First-principles data

1. K$_{6}$CdO$_{4}$ (P6$_{3}$mc, No. 186): r2SCAN with independent particles and HSE06's gap, at 589 nm birefringence at 589 nm, if that lies below the direct gap 0.009, refractive index at 589 nm, if that lies below the direct gap 1.82
2. Cs$_{2}$CdTiSe$_{4}$ (Imm2, No. 44): r2SCAN with independent particles and HSE06's gap, at 589 nm birefringence at 589 nm, if that lies below the direct gap 0.126, refractive index at 589 nm, if that lies below the direct gap 2.25
3. CsCdScSe$_{3}$ (Cmcm, No. 63): r2SCAN with independent particles and HSE06's gap, at 589 nm birefringence at 589 nm, if that lies below the direct gap 0.273, refractive index at 589 nm, if that lies below the direct gap 2.56
4. LiGe2N3 (Cmc21): r2SCAN+rVV10 with independent particles and HSE06's gap, at 589 nm birefringence at 589 nm, if that lies below the direct gap 0.008, refractive index at 589 nm, if that lies below the direct gap 2.21
5. LaOBr$_{2}$ (C2/m, No. 12): r2SCAN+rVV10 with independent particles and HSE06's gap, at 589 nm birefringence at 589 nm, if that lies below the direct gap 0.704, refractive index at 589 nm, if that lies below the direct gap 2.22
6. Sn$_{2}$Ta$_{2}$O$_{7}$ (Cc, No. 9): r2SCAN with independent particles and HSE06's gap, at 589 nm birefringence at 589 nm, if that lies below the direct gap 0.051, refractive index at 589 nm, if that lies below the direct gap 2.55
7. TiGeO3 (R-3): r2SCAN with independent particles and HSE06's gap, at 589 nm birefringence at 589 nm, if that lies below the direct gap 0.217, refractive index at 589 nm, if that lies below the direct gap 2.42
8. Mg$_{2}$Mo$_{3}$O$_{8}$ (P6$_{3}$mc, No. 186): r2SCAN with independent particles and HSE06's gap, at 589 nm birefringence at 589 nm, if that lies below the direct gap 0.683, refractive index at 589 nm, if that lies below the direct gap 2.66